crystal	system	method	remark	result
the gas-phase abstraction Sc(N(CH3)2)3 + O → Sc(CH3NCH2)(N(CH3)2)2 + OH	-	ωB97M-V//ωB97X-D3(BJ)	this method missed its lab check on transition metals' reaction enthalpies	ΔH of reaction at 298 K -90.3 kJ mol⁻¹; ΔrG(100 °C, 1 bar) -104.0 kJ mol⁻¹; ΔrG(200 °C, 1 bar) -107.8 kJ mol⁻¹; ΔrG(300 °C, 1 bar) -111.7 kJ mol⁻¹; ΔrG(400 °C, 1 bar) -115.7 kJ mol⁻¹
reaction of NiCl2 with H2O2 to form Ni(OOH)Cl and HCl in the gas phase	-	PW6B95-D3(BJ)//ωB97X-D3(BJ)	the same calculation in ωB97M-V missed its lab check on transition metals' reaction enthalpies	ΔH of reaction at 298 K 40.5 kJ mol⁻¹
vapor-phase ligand metathesis of SiH2ClCH3 with SiH4 giving SiH3Cl and SiH3CH3	-	PW6B95-D3(BJ)//ωB97X-D3(BJ)	not checked against measurements	ΔH of reaction at 298 K 11.2 kJ mol⁻¹
the gas-phase ligand exchange RhH2Cl + BH3 → RhH3 + BH2Cl	-	PW6B95-D3(BJ)//ωB97X-D3(BJ)	not checked against measurements	ΔH of reaction at 298 K -62.2 kJ mol⁻¹
the gas-phase abstraction Rh(Me-amd)(CO)2 + Cl → Rh(CH3NC(CH2)NCH3)(CO)2 + HCl	Me-amd: N,N'-dimethylacetamidinate	PW6B95-D3(BJ)//ωB97X-D3(BJ)	the same calculation in ωB97M-V missed its lab check on transition metals' reaction enthalpies	ΔH of reaction at 298 K -32.3 kJ mol⁻¹
reaction of Sn(CH3)2Cl2 with HCl to form Sn(CH3)Cl3 and CH4 in the gas phase	-	ωB97M-V//ωB97X-D3(BJ)	-	ΔH of reaction at 298 K -89.8 kJ mol⁻¹; ΔrG(100 °C, 1 bar) -85.0 kJ mol⁻¹; ΔrG(200 °C, 1 bar) -83.6 kJ mol⁻¹; ΔrG(300 °C, 1 bar) -81.9 kJ mol⁻¹; ΔrG(400 °C, 1 bar) -80.1 kJ mol⁻¹
gas-phase ligand exchange Pt(acac)2 + Al(CH3)2Cl → Pt(acac)Cl + Al(acac)(CH3)2	acac: acetylacetonate	ωB97M-V//ωB97X-D3(BJ)	not checked against measurements	ΔH of reaction at 298 K 12.7 kJ mol⁻¹; ΔrG(100 °C, 1 bar) -2.6 kJ mol⁻¹; ΔrG(200 °C, 1 bar) -7.0 kJ mol⁻¹; ΔrG(300 °C, 1 bar) -11.6 kJ mol⁻¹; ΔrG(400 °C, 1 bar) -16.2 kJ mol⁻¹
protonolysis channel of the gas-phase TaI5 + (CH3)3CNH2 reaction leading to Ta((CH3)3CNH)I4 + HI	-	r2SCAN-D4//ωB97X-D3(BJ)	the same calculation in ωB97M-V missed its lab check on transition metals' reaction enthalpies	ΔH of reaction at 298 K 4.9 kJ mol⁻¹
reaction of YCl3 with H2O2 to form Y(OOH)Cl2 and HCl in the gas phase	-	r2SCAN-D4//ωB97X-D3(BJ)	the same calculation in ωB97M-V missed its lab check on transition metals' reaction enthalpies	ΔH of reaction at 298 K -1.4 kJ mol⁻¹
gas-phase abstraction from TaCl5 by GeH3 to form TaCl4 and GeH3Cl	-	PBE0-D3(BJ)//ωB97X-D3(BJ)	the same calculation in ωB97M-V missed its lab check on transition metals' reaction enthalpies; strong spin-orbit coupling is left out	ΔH of reaction at 298 K -54.5 kJ mol⁻¹
the gas-phase ligand exchange ZrCl4 + BBr3 → ZrBrCl3 + BBr2Cl	-	ωB97M-V//ωB97X-D3(BJ)	not checked against measurements	ΔH of reaction at 298 K -10.3 kJ mol⁻¹; ΔrG(100 °C, 1 bar) -17.0 kJ mol⁻¹; ΔrG(200 °C, 1 bar) -18.7 kJ mol⁻¹; ΔrG(300 °C, 1 bar) -20.3 kJ mol⁻¹; ΔrG(400 °C, 1 bar) -21.9 kJ mol⁻¹
vapor-phase ligand metathesis of MoH2Cl2 with AlH3 giving MoH3Cl and AlH2Cl	-	CCSD(T)//ωB97X-D3(BJ)	not checked against measurements	ΔH of reaction at 298 K -8.4 kJ mol⁻¹